Compound  Symmetry  Case  Functional  Remark  Result
ilmenite-type LiNbO<sub>3</sub>  R-3, No. 148  -  r2SCAN meta-GGA  -  relative energy vs. the C2/c polymorph -22.80 meV per atom
AsGaInP  R3m, No. 160  under biaxial strain of +1% in the (0001) plane  HSE06@PBE  doubtful: a single step from semilocal orbitals may not be sound here  calculated direct band gap 0.472 eV
Hf<sub>2</sub>Se<sub>6</sub>Ti  -  2D sheet  r2SCAN+rVV10  -  ionization potential (IP) 5.74 eV
Ge2Ga2Se5  P-3m1  -  DFT-LDA  doubtful: it includes the strain energy of another functional's geometry  enthalpy of formation -0.34 eV/atom
MnRhSb<sub>6</sub>  C2/m, No. 12  -  r2SCAN meta-GGA  doubtful: it includes the strain energy of another functional's geometry  enthalpy of formation -0.21 eV/atom
Ge2SSe  -  sheet, +1% uniaxial strain along a shortest lattice vector  DFT (PBEsol)  -  electron affinity χ 3.40 eV
chalcopyrite As<sub>2</sub>BeGe  -  -  PBE0@PBE  -  calculated VBM–CBM gap 1.89 eV
Co2PdSi6  P-3m1  -  DFT (PBEsol)  -  enthalpy of formation -0.49 eV/atom
Ruddlesden–Popper FFeO<sub>3</sub>Sr<sub>2</sub>  -  under biaxial strain of +0.5% in the (001) plane  MACE-MPA-0 (machine-learned potential)  -  energy relative to the unstrained structure 0.404 meV per atom; average in-plane normal stress (+ tensile, − compressive) 0.877 GPa
CdO<sub>8</sub>Sc<sub>4</sub>Zn  F-43m, No. 216  -  r2SCAN meta-GGA  -  enthalpy of formation -3.17 eV/atom
LaYTa2O8  P2  -  DFT-LDA  -  volume per atom 12.5 Å³/atom
NaLi2F3  P-3m1  -  SevenNet-l3i5 (machine-learned potential)  -  energy relative to the P2/m ordering -18.09 meV per atom